{"formula": "gas-phase oxidative addition Ir(C2H4)Cp + Cl2 → Ir(C2H4)CpCl2", "xc": "ωB97X-D3(BJ)", "Hirshfeld atomic charge on iridium in reactant 1 [e]": 0.16, "r_Cl–Cl (reacting bond, reactant 2) [Å]": 1.98, "Mayer bond order of the reacting Cl–Cl bond in the second reactant": 1.10, "Hirshfeld stockholder charge on the Cl atom where the second reactant reacts [e]": 0}
{"formula": "gas-phase oxidative addition Ir(MeCp) + Cl2 → Ir(MeCp)Cl2", "xc": "ωB97X-D3(BJ)", "Hirshfeld atomic charge on iridium in reactant 1 [e]": 0.03, "r_Cl–Cl (reacting bond, reactant 2) [Å]": 1.98, "Mayer bond order of the reacting Cl–Cl bond in the second reactant": 1.10, "Hirshfeld stockholder charge on the Cl atom where the second reactant reacts [e]": 0}